Simulation summary

Formula	Space group	Functional	Theoretical band gap [eV]
ZnHg2PbSe4	R3m, rhombohedral	HSE06	0.87
NiFe2Hf3	I4/mmm, tetragonal	HSE06	0.00